Calculated properties

amorphous In-Ga-Zn oxide (In:Ga:Zn = 1:4:1), Ga atom (bonded to 4 O at 1.81 to 1.86 Å), defect-free, quenched sample 1
functional: LAK on r2SCAN geometries
remark: such values missed their lab check; a learned potential made the glass
quadrupole coupling C_Q of ⁷¹Ga: 18.3 MHz

2H-MoS₂, boron incorporated on the sulfur sublattice (B_S), atoms exchanged with reservoirs of the pure elements
functional: HSE06 hybrid DFT
remark: not checked against measurements
formation energy with Fermi level in mid gap: 3.30 eV
most stable charge with Fermi level in mid gap: -1 e
formation energy with Fermi level at valence band top (charge 0): 3.92 eV
formation energy with Fermi level at valence band top (charge -1): 4.02 eV